Q: What does HISS give for a Si dangling bond (backed by three Si) near the interface of HfO2 on Si(001) (0.6 Å into the Si from interface 1, the upper (001) face of Si against HfO2, total charge 0, reaction: Si-F + H2O → Si-OH + HF) (remark: one path at one site in one model; the bonds that change differ from those named; an end point may not be fully relaxed; more than one step, with one saddle converged; not checked against measurements)?
A: The activation barrier in the forward direction is 1.00 eV.

Q: What does r2SCAN+rVV10 give for a near-interface C dangling bond with three Si back-bonds at SiO2 on both polar faces of 4H-SiC, in model 4 (0.7 Å into the 4H-SiC from interface 2, the C face, (000-1), of 4H-SiC against SiO2, total charge 0, reaction: C• + H2 → C-H + H) (remark: one path at one site in one model; the same calculation in HSE06 missed its lab check)?
A: The activation barrier in the forward direction is 0.40 eV, the reverse reaction barrier is 0.25 eV and the reaction energy is 0.15 eV.

Task: estimate the HSE result for a Si dangling bond (backed by two Si and one Ge, a centre of the Pb family) near the interface of SiO2 on fully strained Si0.5Ge0.5(001) (a_∥ = a_Si) (0.9 Å into the Si0.5Ge0.5 from interface 1, total charge 0, reaction: Si-F + H2O → Si-OH + HF) (remark: one path at one site in one model; the reactants have a lower arrangement; not checked against measurements).
Answer: activation barrier in the forward direction 0.85 eV and reaction energy -0.11 eV

Task: estimate the HISS result for an O vacancy near the interface of amorphous SiO2 on monolayer MoS2 (2.5 Å into the amorphous SiO2 from interface 1, total charge 0, reaction: Si-Si + HCl → Si-Cl + H-Si) (remark: one path at one site in one model; not checked against measurements).
Answer: activation barrier in the forward direction 1.04 eV, reverse reaction barrier 3.23 eV and reaction energy -2.19 eV

Task: estimate the RPBE result for an S vacancy near the interface of amorphous HfO2 on monolayer MoS2 (1.5 Å into the monolayer MoS2 from interface 2, total charge 0, reaction: the S vacancy + H2 → 2 H on its cations) (remark: one path at one site in one model; not checked against measurements).
Answer: activation barrier in the forward direction 0.56 eV, reverse reaction barrier 0.82 eV and reaction energy -0.26 eV

Task: estimate the HISS result for an interface-adjacent O vacancy for o-Hf0.5Zr0.5O2(100) on a-Al2O3 (2.1 Å into the orthorhombic Hf0.5Zr0.5O2 from interface 1, total charge +1, reaction: H in the O vacancy → the vacancy + H on a nearby anion) (remark: one path at one site in one model; not checked against measurements).
Answer: activation barrier in the forward direction 3.11 eV

Q: What does RPBE give for near-interface V_O, SiO2 on the polar faces of GaN (3.0 Å into the amorphous SiO2 from interface 1, the Ga face, (0001), of GaN against SiO2, total charge 0, reaction: Si-Si + H2O → Si-OH + H-Si) (remark: one path at one site in one model; may include a change elsewhere in the stack; not checked against measurements)?
A: The activation barrier in the forward direction is 0.98 eV, the reverse reaction barrier is 1.84 eV and the reaction energy is -0.86 eV.

Q: What does HISS give for the •Si≡Si_2O defect in the near-interface region of HfO2/SiO2 on (001)-oriented Si (structural model 2) (0.5 Å into the Si from interface 1, the upper (001) face of Si against SiO2, total charge 0, reaction: Si• + HF → Si-F + H) (remark: one path at one site in one model; the released atom ends up bonded, not free; an end point may not be fully relaxed; the reactants have a lower arrangement; not checked against measurements)?
A: The activation barrier in the forward direction is 1.13 eV and the reaction energy is -2.15 eV.

Task: estimate the r2SCAN+rVV10 result for a regular bond between Al and O near the interface of amorphous Al2O3 on (001) SnO (0.4 Å into the amorphous Al2O3 from interface 1, total charge 0, reaction: Al-O + H2O → Al-OH + H-O) (remark: one path at one site in one model; may include a change elsewhere in the stack; not checked against measurements).
Answer: activation barrier in the forward direction 0.28 eV, reverse reaction barrier 1.17 eV and reaction energy -0.89 eV

Q: What does HSE give for a Si dangling bond (backed by three Si, a centre of the Pb family) near the interface of SiO2 on fully strained Si0.75Ge0.25(110) (a_∥ = a_Si) (0.9 Å into the Si0.75Ge0.25 from interface 1, total charge 0, reaction: Si-H → bare Si + H on a nearby anion) (remark: one path at one site in one model; this method missed its lab check)?
A: The activation barrier in the forward direction is 2.05 eV, the reverse reaction barrier is 0.04 eV and the reaction energy is 2.02 eV.

Task: estimate the HISS result for a Si dangling bond (backed by two O and one Ge) near the interface of SiO2 on Ge(001) (1.1 Å into the amorphous SiO2 from interface 2, total charge 0, reaction: Si• + H2 → Si-H + H) (remark: one path at one site in one model; the dangling bond's spin starts on another atom; the bonds that change differ from those named; the released atom ends up bonded, not free; the same calculation in HSE06 missed its lab check).
Answer: activation barrier in the forward direction 1.50 eV, reverse reaction barrier 1.45 eV and reaction energy 0.05 eV

Task: estimate the r2SCAN+rVV10 result for a dangling bond of N3≡Si• type near the Si3N4 interface with both polar faces of Al0.25Ga0.75N (1.0 Å into the amorphous Si3N4 from interface 2, the N face, (000-1), of Al0.25Ga0.75N against Si3N4, total charge 0, reaction: Si-H + HCl → Si-Cl + H2) (remark: one path at one site in one model; not checked against measurements).
Answer: activation barrier in the forward direction 0.62 eV, reverse reaction barrier 0.69 eV and reaction energy -0.07 eV

Q: What does HISS give for a two-Al-backed O dangling-bond trap near the amorphous Al2O3/single-layer WSe2 interface (1.3 Å into the amorphous Al2O3 from interface 1, total charge 0, reaction: O-H + H′2 → O-H′ + HH′) (remark: one path at one site in one model; not checked against measurements)?
A: The activation barrier in the forward direction is 0.97 eV, the reverse reaction barrier is 0.97 eV and the reaction energy is 0.00 eV.

Task: estimate the HSE result for an ordinary bond between two As atoms in the near-interface region of Al2O3 on (001)-oriented, As-terminated GaAs (1.0 Å into the GaAs from interface 1, the upper As-terminated (001) face of GaAs against Al2O3, total charge 0, reaction: As-As + NH3 → As-NH2 + H-As) (remark: one path at one site in one model; not checked against measurements).
Answer: activation barrier in the forward direction 2.15 eV

Task: estimate the r²SCAN result for missing O atom near the interface of a Si4O5N2 film on Si(001) (1.3 Å into the Si from interface 2, total charge +1, reaction: Si-H-Si → Si-Si + H on a nearby anion) (remark: one path at one site in one model; not checked against measurements).
Answer: activation barrier in the forward direction 1.40 eV

Task: estimate the HISS result for a N3≡Ga• dangling bond near the HfO2/GaN(0001) interface (0.7 Å into the GaN from interface 1, the Ga face, (0001), of GaN against HfO2, total charge 0, reaction: Ga-H → bare Ga + H on a nearby anion) (remark: one path at one site in one model; not checked against measurements).
Answer: activation barrier in the forward direction 2.53 eV